Computed values

Cu2ZrTe2Se (C2/m) by DFT-HSE06 => minimum direct CB1–CB2 splitting near the CBM (HSE06, up to 5 eV) 0.47 eV
MnCrVO6 (P-421m) by HSE06, on the structure from r2SCAN+U => optical dielectric constant ε_∞ calculated with HSE06 8.49
Be2Pt2Mg (No. 127), (100) facet by DFT-r2SCAN => surface energy γ 1.63 J m⁻²
dimolybdenum nitride (No. 141) by r2SCAN, from the Fermi surface => ⟨ω_p⟩ 5.25 eV
LiNbB4 (P6/mmm) by DFT-r2SCAN => density 4.26 g/cm³, energy above the lowest-energy combination of other phases 36 meV/atom, E_coh per atom 5.98 eV per atom, density of states at the Fermi level 0.10 per eV per atom
SnMg2GeSb4 (No. 82), (312) facet by DFT-r2SCAN => surface energy γ 0.57 J m⁻²
Ti4TeO11 (P-1) by DFT-HSE06 => average volume per atom 12.4 Å^3/atom
InO(NO3) (P2/c) by DFT-HSE06 => electron density-of-states effective mass (HSE06) 0.67 m_e, electron Fermi-surface complexity factor calculated with the HSE06 hybrid functional 1.4, HSE06 electron effective mass along the lightest direction 0.36 m_e, largest principal electron effective mass (HSE06) 2.48 m_e, smallest HSE06 direct gap between the first and second conduction bands near the band edge 1.7 eV, assured N_v*K* for electrons (HSE06) 1.4
FeCoGe2 (P21), (010) surface by DFT-r2SCAN => surface energy γ 1.23 J m⁻²
NiAs-type MgTe (P63/mmc), (20-23) surface by r2SCAN+rVV10 => surface energy γ 0.56 J m⁻²
Rh3Fe8Mn (No. 47) by DFT-r2SCAN => total magnetic moment per atom 2.45 μ_B/atom
Zn2LiGeO4 (No. 121) by DFT-r2SCAN => average volume per atom 11.9 Å^3/atom
Be2Ni2Si (No. 156), (11-20) facet, non-spin-polarized by DFT-r2SCAN => surface energy γ 2.08 J m⁻²
PtPdS2 (No. 47), temperature: 300, mass of: Pd, mass: 195.1 by Boltzmann equation in r2SCAN, with Pd's mass set to 195.1 => off-diagonal share of the phonon thermal conductivity at 300 K from r2SCAN Boltzmann transport with one atomic species assigned a different mass 0.10 %, relative weight of four-phonon processes in the scattering of heat-conducting phonons at 300 K after changing the mass of one atomic species (r2SCAN Boltzmann transport) 9.0 %, κ-weighted median phonon MFP at 300 K with mass substitution on one element (Boltzmann transport, r2SCAN meta-GGA) 129.5 nm, κ_L along a at 300 K (BTE, r2SCAN, one element's mass modified) 41.27 W/m·K, b-axis lattice thermal conductivity at 300 K (BTE, r2SCAN) with the atomic mass of one element changed 58.55 W/m·K, c-axis lattice thermal conductivity at 300 K from the Boltzmann transport equation in r2SCAN with the atomic mass of one element altered 40.46 W/m·K
CsGa3S5 (P21/c) by r2SCAN+rVV10 => ΔH_f -1.05 eV per atom
In2AgLiTe4 (No. 82) by DFT-r2SCAN => ΔH_f -0.58 eV per atom
delafossite silver cobalt oxide (No. 166), temperature: 300 by r2SCAN+U => largest eigenvalue of κ_lat (r2SCAN+U, phonon BTE, T = 300 K) 97.57 W/m·K, directionally averaged isotopically pure lattice thermal conductivity κ_lat at 300 K from the Boltzmann transport equation with r²SCAN+U 80.24 W/m·K, r2SCAN+U BTE 4ph share of heat-carrying phonon scattering at T = 300 K 10.0 %, phonon mean free path at 50% cumulative lattice thermal conductivity at 300 K (BTE, r2SCAN+U) 100.5 nm, lattice thermal conductivity along the a axis at 300 K from the Boltzmann transport equation with r2SCAN+U 97.57 W/m·K, b-axis κ_L at 300 K from the phonon BTE with r2SCAN+U 97.57 W/m·K
Cu4B4TeSe7 (No. 1) by DFT-r2SCAN => average volume per atom 17.5 Å^3/atom
TaSbO5 (No. 9) by DFT-HSE06 => calculated band gap 4.19 eV
TaTiGdCaO7 (No. 74) by DFT-r2SCAN => density 6.55 g/cm³, energy above the lowest-energy combination of other phases 25 meV/atom, E_coh per atom 6.97 eV per atom
potassium perrhenate (No. 141) by DFT-HSE06 => calculated minimum vertical gap between the valence and conduction bands 5.82 eV
monoclinic bismuth oxide, (010) facet by r2SCAN+rVV10 => ionization energy 5.22 eV
WTe3O9 (P31c), (10-10) surface by r2SCAN+rVV10 => ionization energy 6.79 eV
molybdenum disulfide (No. 194) by PBEsol, with HSE06's band energies => ρ_acoustic/ρ_total for holes, to the nearest 5% 70 %, hole momentum relaxation time 240 fs, hole mobility μ_h along the tetragonal, trigonal or hexagonal c axis 350 cm² V⁻¹ s⁻¹, hole mobility μ_h along the most favorable axis, calculated with full matrix elements 830 cm² V⁻¹ s⁻¹, magnitude of the Seebeck coefficient at a hole concentration of 10¹⁸ cm⁻³ in that model 380 μV K⁻¹, density of states effective mass m*_d of holes from HSE06 bands 0.63 m_e